Computed values

amorphous 1:4:1 indium-gallium-zinc oxide, Ga atom (bonded to 4 O; 2.76 Å from the defect) at interstitial H (charge -1; as a hydroxyl; nearest metals Ga at 2.4 Å, Zn at 2.5 Å, Ga at 2.8 Å, In at 2.8 Å and Zn at 3.0 Å) | HSE06 on r2SCAN geometries (remark: such values missed their lab check; a learned potential made the glass; metals trap two of the electrons, and in HSE06 such forms are almost never as stable as charge +1) | quadrupole coupling C_Q of ⁷¹Ga: 19.9 MHz
amorphous gallium zinc oxide with an atomic Ga:Zn ratio of 1:1, Ga atom (bonded to 4 O; 3.85 Å from the defect) (the higher in coupling of 2 such) at an O vacancy holding two H (charge +2; as one H on metal and a hydroxyl; the missing O was bonded to 2 Ga and 1 Zn; nearest metals Zn at 1.7 Å, Ga at 1.8 Å, Ga at 3.0 Å, Ga at 3.1 Å and Ga at 3.6 Å) | r²SCAN (remark: such values missed their lab check; a learned potential made the glass; includes a lasting rearrangement of the glass) | quadrupole coupling C_Q of ⁷¹Ga: 10.6 MHz | field-gradient asymmetry η: 0.72
amorphous gallium zinc oxide with an atomic Ga:Zn ratio of 5:1, Ga atom (with a share of the trapped electrons; neighbours O at 1.87, 1.97 and 2.02 Å; nearest metal Ga at 2.54 Å; 1.38 Å from the defect) at an O vacancy holding one H (charge -1; as H on metal; the missing O was bonded to 2 Ga and 1 Zn; nearest metals Ga at 1.4 Å, Ga at 1.8 Å, Zn at 2.8 Å, Ga at 3.2 Å and Ga at 3.3 Å) | HSE06 on r2SCAN geometries (remark: such values missed their lab check; a learned potential made the glass; metals trap two of the electrons) | quadrupole coupling C_Q of ⁷¹Ga: -26.3 MHz | field-gradient asymmetry η: 0.62
amorphous indium gallium oxide with an atomic In:Ga ratio of 1:2, Ga atom (bonded to 4 O; 2.63 Å from the defect) at an O vacancy (charge 0; the missing O was bonded to 3 Ga; nearest metals Ga at 1.5 Å, Ga at 1.6 Å, Ga at 2.6 Å, In at 3.1 Å and Ga at 3.4 Å) | r²SCAN (remark: such values missed their lab check; a learned potential made the glass) | quadrupole coupling C_Q of ⁷¹Ga: 16.6 MHz | field-gradient asymmetry η: 0.53
amorphous In-Ga oxide (In:Ga = 1:1), Ga atom (bonded to 4 O at 1.78 to 1.88 Å), defect-free, quenched sample 8 | r²SCAN (remark: such values missed their lab check; a learned potential made the glass) | quadrupole coupling C_Q of ⁷¹Ga: -11.7 MHz | field-gradient asymmetry η: 0.10
amorphous gallium zinc oxide with an atomic Ga:Zn ratio of 2:1, Ga atom (bonded to 5 O; 3.44 Å from the defect) at an O vacancy (charge 0; the missing O was bonded to 2 Ga and 1 Zn; nearest metals Ga at 1.4 Å, Ga at 1.5 Å, Zn at 2.1 Å, Zn at 3.1 Å and Ga at 3.1 Å) | HSE06 on r2SCAN geometries (remark: such values missed their lab check; a learned potential made the glass) | quadrupole coupling C_Q of ⁷¹Ga: 20.3 MHz
amorphous 1:2:1 indium-gallium-zinc oxide, Ga atom (bonded to 4 O at 1.83 to 1.90 Å), defect-free quenched configuration #5 | r²SCAN (remark: such values missed their lab check; a learned potential made the glass) | quadrupole coupling C_Q of ⁷¹Ga: 12.6 MHz | field-gradient asymmetry η: 0.28
non-crystalline InGaZnO4 formed by cooling at 3 kelvin per picosecond, Ga atom (bonded to 4 O; 3.60 Å from the defect) at an O vacancy with one H 2.9 Å away (charge -1; as H on metal; the missing O was bonded to 3 In; the metals nearest to the vacant site are In at 1.9 Å, In at 1.9 Å, In at 2.0 Å, Zn at 2.9 Å and Ga at 3.5 Å) | r²SCAN (remark: such values missed their lab check; a learned potential made the glass; metals trap two of the electrons, and in HSE06 such forms are almost never as stable as charge +1; includes a lasting rearrangement of the glass) | quadrupole coupling C_Q of ⁷¹Ga: 15.8 MHz | field-gradient asymmetry η: 0.59